DFT (r2SCAN) run on Li2Au2Si (space group Fdd2, #43) finished: crystal density = 7.68 g/cc, cohesive energy (E_coh) = 3.30 eV/atom, DOS(E_F) = 0.17 per eV per atom
DFT (r2SCAN) run on Ba2BiF (space group Cmce, #64) finished: crystal density = 5.59 g/cc, energy relative to the most stable decomposition products = 109 meV atom⁻¹, cohesive energy (E_coh) = 4.02 eV/atom